Formula	Space group	System	Method	Remark	Result
Cu(100) with 3.9 Br/nm² on the terrace	-	etch step *CuBr + *Br → CuBr2(g) (the Cu is an adatom, and takes Br from the terrace), 1.01 nm² cell	r2SCAN+rVV10	the open-shell product is less sure	ZPVE correction to the reaction energy to the isolated products -0.01 eV
a-InGaZnO (In:Ga:Zn = 1:2:1)	-	hydroxyl's O at interstitial H (charge +1)	r2SCAN with a full core hole	such values missed their lab check; a learned potential made the glass; some sites include a lasting rearrangement of the glass	O K-edge XANES centroid energy (max. of 15 sites, range 528–548 eV, broadening 1 eV, calibrated to the expt. ZnO peak) 540.01 eV; dispersion (1 s.d.) of oxygen K-edge X-ray absorption centroids across 15 sites 0.25 eV; mean shift of the O K-edge absorption onset relative to the same atom in the defect-free structure (15 sites) 1.65 eV; defect-induced shift of the O K-edge XAS onset for the same atom (lowest of 15 sites) 0.85 eV; ΔE_onset (O K-edge XAS, same atom with defect minus without, max over 15 sites) 2.42 eV; 1σ dispersion of the change in onset position of the oxygen K absorption edge over 15 sites 0.47 eV
gas-phase dissociative ionization e⁻ + ZnMe(dmae) → ZnMe⁺ + dmae + 2 e⁻	-	dmae: 2-dimethylaminoethoxo	PBE0-D3(BJ)//ωB97X-D3(BJ)	not checked against measurements	0 K thermochemical limit for the reaction 11.23 eV
hydroxylated monoclinic HfO2(001), with 7.6 bridging OH per nm², after adsorbing 5.7 HCl per nm²	-	1.05 nm² cell	r2SCAN+rVV10	a rebuilt layer, which a real surface needn't reach	N_broken (back bonds, per cell) 2
substitutional C at the Si site near the interface between SiO2 and the polar faces of 4H-SiC	-	3.2 Å into the 4H-SiC from interface 1, the Si face, (0001), of 4H-SiC against SiO2, at a site bonded to 4 C	HSE06	one site in one model; shallow levels aren't counted	charge state stable throughout the bandgap of 4H-SiC 0.00 e
bulk CdF2 crystal	Fm-3m	etch reaction CdF2(s) + Hhfac(g) → CdF(hfac)(g) + HF(g)	RPBE//r2SCAN+rVV10	only r2SCAN+rVV10 has a lab check's verdict	energy change of the overall reaction per etched atom 1.30 eV
rutile GeO2	P42/mnm	interstitial Cl	HSE06	-	r_min(Cl–O), charge state q = +3 1.62 Å; r_min(Cl–O), charge state q = +1 1.71 Å; r_min(Cl–Ge), charge state q = -1 2.15 Å
adsorbate-free Si(100) with buckled Si-Si dimers in a p(2×2) arrangement	-	Cl atom (bonded to Si of the surface; one of 2 alike) of reacted MoOCl4 (split into Cl2MoO (on Si) and 2 × Cl (on Si)), coverage 0.85 per nm²	r2SCAN ΔSCF on r2SCAN+rVV10 geometries	its lab check passed, but had no case like this; other products may be lower	binding energy E_b of the chlorine 2p3/2 level with respect to the vacuum level of the surface without adsorbates (calibrated to one measured line) 204.03 eV
gaseous FeI(CO)	-	name: carbonyliodoiron	PBE0-D3(BJ)//ωB97X-D3(BJ)	not checked against measurements	VIE 8.33 eV; adiabatic ionization energy 8.15 eV; electron affinity E(optimized neutral) − E(optimized anion) 1.41 eV
rutile (TiO2)	-	Ru_Ti	DD-RSH-CAM	-	emission bandwidth at room temperature for electron capture by a center of charge +1 0.67 eV
gallium zinc oxide (amorphous, 1 Ga per 2 Zn)	-	Zn atom (bonded to 5 O at 2.00 to 2.17 Å), defect-free, quenched sample 2	LAK on r2SCAN geometries	such values missed their lab check; a learned potential made the glass	⁶⁷Zn C_Q 27.0 MHz
Si₂N dangling-bond center near the Si(001)–Si3N4 interface after H addition	-	0.7 Å into the Si from interface 1	HSE06	one site in one model; a lower structure may be missing; this method missed its lab check	passivation energy E_pass vs. molecular H2 (E_F = E_v + E_g/2 of Si, exothermic if negative) -1.42 eV
the aqueous equilibrium [PtCl2(OH)4]²⁻ + Cl⁻ + H⁺ ⇌ [PtCl3(OH)3]²⁻ + H2O	-	-	ωB97M-V/SMD//B3LYP-D4 with no outer waters and a literature proton hydration energy	not checked against measurements, and ωB97M-V/SMD's mean absolute error on binding constants is 8.1 log units	log10 equilibrium constant (25 °C) 12.5; standard Gibbs energy of reaction (Δ_rG°) at 25 °C -71.2 kJ mol⁻¹
layered hexagonal AlN (constrained planar) with 8.33% of the cations replaced by B in complete columns along the c axis	-	stress-free, Al44B4N48 cell	LDA	not checked against measurements	unit-cell parameter a 3.207 Å; c-axis length 4.154 Å
orthorhombic K3Au5Tl	Imma, #74	r2SCAN structure, axes a < c < b	LAK + Boltzmann transport with a constant mean free path	not checked against measurements	orbital MR (B ⊥ I, Bλ = 100 T nm, three-axis average) 4.6 %; orbital MR (B ⊥ I, Bλ = 1000 T nm, three-axis average) 92 %; longitudinal orbital magnetoresistance Δρ/ρ at Bℓ = 100 T nm, averaged over three axes 2.8 %; longitudinal orbital magnetoresistance Δρ/ρ at Bℓ = 1000 T nm, averaged over three axes 33 %
(101)-oriented α-cristobalite SiO2 with a single-silanol surface concentration of 4.9 × 10¹⁴ cm⁻²	-	C atom (in C7H19HfN2O; bonded to 3 H and C; one of 2 alike) of the adsorbed product of the step O-Hf(NEtMe)3* + MeOH → O-Hf(NEtMe)2(OMe)* + HNEtMe (earlier: Hf(NEtMe)4 binds at O-H and loses NEtMe as HNEtMe), coverage 0.61 per nm²	HSE06 ΔSCF on r2SCAN+rVV10 geometries	not checked against measurements; the product may have lower forms	shift in C 1s binding energy from that of C bonded to 3 H and another C in tetrakis(ethylmethylamino)hafnium vapour -0.46 eV